First-principles data

tetragonal In1 K1 S2 [I-4m2, No. 119] / PBEsol / electron effective mass: 0.23 m_e
tetragonal silver(I) perrhenate [I-4, No. 82] / mBEEF / electron effective mass: 2.04 m_e
Mg3Zn3HfO8 [C2/m] / SOGGA / electron effective mass: 0.26 m_e
triclinic Br1 Cl5 Lu1 Rb3 [P1, No. 1] / r2SCAN / electron effective mass: 0.45 m_e
cubic sodium tetrahydridogallate [F-43m, No. 216] / r2SCAN (remark: doubtful) / electron effective mass: 0.49 m_e
tetragonal As4 Ga1 In4 Sb1 [I-4m2, No. 119] / HSE06 (remark: doubtful: the gap is so narrow that the bands may be inverted) / electron effective mass: 0.02 m_e
tetragonal Ga1 Lu1 Na2 S4 [I-4, No. 82] / r2SCAN / electron effective mass: 0.72 m_e
rhombohedral Mg1 N3 O6 Rb1 [R3, No. 146] / r2SCAN (remark: doubtful) / electron effective mass: 3.68 m_e
CdZn4S4Se [R3m] / PBEsol / electron effective mass: 0.14 m_e
monoclinic Al1 As1 Ga1 In5 Sb6 [Cm, No. 8] / HISS / electron effective mass: 0.05 m_e
tetragonal magnesium scandium selenide [I-42m, No. 121] / r2SCAN / electron effective mass: 1.44 m_e
cubic Li1 Nb1 Os1 Pb1 [F-43m, No. 216] / HSE03 / electron effective mass: 0.44 m_e
monoclinic Br4 In1 Na2 Tl1 [P2/m, No. 10] / r2SCAN (remark: doubtful) / electron effective mass: 0.57 m_e
tetragonal Hf1 O8 Si1 Zr2 [I-42m, No. 121] / r2SCAN / electron effective mass: 1.51 m_e
rhombohedral Mg1 Pb1 S1 Se1 [R3m, No. 160] / r2SCAN / electron effective mass: 0.30 m_e
monoclinic Au1 Cs2 Cu1 Se2 [C2/m, No. 12] / TASK / electron effective mass: 0.42 m_e
tetragonal Ag2 Ga1 La1 S4 [I-4, No. 82] / MS-B86bl / electron effective mass: 0.35 m_e
tetragonal Cu1 Li1 Na1 P1 S4 [I-4, No. 82] / r2SCAN / electron effective mass: 1.40 m_e
trigonal Ba3 O2 P2 Se6 [P-3m1, No. 164] / r2SCAN / electron effective mass: 0.41 m_e
monoclinic Cd4 Hg2 S3 Se3 [Cm, No. 8] / r2SCAN / electron effective mass: 0.08 m_e
tetragonal aluminum orthoniobate [I-4m2, No. 119] / PBEsol (remark: doubtful) / electron effective mass: 0.53 m_e
rhombohedral As1 Cs1 Te2 [R3m, No. 160] / TPSS / electron effective mass: 0.12 m_e
monoclinic Hg3 S1 Te4 Zn2 [Cm, No. 8] / HSE06 / electron effective mass: 0.06 m_e
tetragonal Ge1 Se5 Sr4 [I4, No. 79] / r2SCAN (remark: doubtful) / electron effective mass: 0.44 m_e